When WMoS3Se [P3m1] (at 2 GPa) is calculated with rev-vdW-DF2, the theoretical lowest direct band-gap energy E_dir is 1.149 eV.